{"compound": "BaSeI", "space_group": "Immm", "method": "PBEsol", "volume per atom [Å^3/atom]": 40}
{"compound": "CoFe3Ni4", "space_group": "P4/mmm", "method": "PBEsol", "cell parameter a [angstrom]": 2.452, "c lattice constant [angstrom]": 14.18, "D_calc [g/cm^3]": 8.986, "mean nearest-neighbour distance [angstrom]": 2.452, "smallest first-neighbour distance of iron [angstrom]": 2.452, "maximum first-shell bond length around iron [angstrom]": 2.497}